First-principles data

Within PBEsol, Zn3HgTe4 (P-43m) is found to have a shear modulus (Hill average) of 20.40 GPa, a Young's modulus (Hill average) of 53.60 GPa, a highest zone-centre vibration of the computed cell of 176.3 cm⁻¹, an energy of mixing from ZnTe and HgTe in the F-43m structure of 10.11 meV/atom, a Poisson's ratio (Hill average) of 0.314 and a longitudinal speed of sound in a polycrystal of 3.430 km/s.

Within PET-OMAD-S (machine-learned potential), KH (Fm-3m) is found to have a shear modulus (Hill average) of 10.78 GPa, a Young's modulus (Hill average) of 25.76 GPa, an elastic constant C11 of 30.97 GPa, an elastic constant C12 of 5.63 GPa, an elastic constant C44 of 9.67 GPa and a Poisson's ratio (Hill average) of 0.195.

Within PET-OMAD-S (machine-learned potential), GeO2 (I41/amd) is found to have a shear modulus (Hill average) of 88.41 GPa, a Young's modulus (Hill average) of 227.2 GPa, an energy relative to the rutile structure of 75.65 meV/atom, a Poisson's ratio (Hill average) of 0.285, a longitudinal speed of sound in a polycrystal of 7.297 km/s and a transverse speed of sound in a polycrystal of 4.001 km/s. In the lab, GeO2 (amorphous) shows a Young's modulus of 43 GPa and a Poisson's ratio of 0.214 (glass). In the lab, GeO2 (amorphous, vitreous) shows a shear modulus of 18.1 GPa (298 K). In the lab, GeO2 (rutile, P42/mnm) shows a longitudinal speed of sound of 8.56 km/s (293 K, Hill average of single-crystal elastic constants, ultrasonic pulse) and a transverse speed of sound of 4.85 km/s (polycrystal).

Within PBEsol, cubic rubidium telluride is found to have a shear modulus (Hill average) of 5.68 GPa, a Young's modulus (Hill average) of 14.84 GPa, an elastic constant C11 of 21.09 GPa, an elastic constant C12 of 8.58 GPa and an elastic constant C44 of 5.33 GPa.